First-principles data

| Compound | Symmetry | Functional | E$_f$ [eV atom⁻¹] |
|---|---|---|---|
| Li$_3$ScNi$_2$ intermetallic | P3m1 | r2SCAN meta-GGA | -0.22 |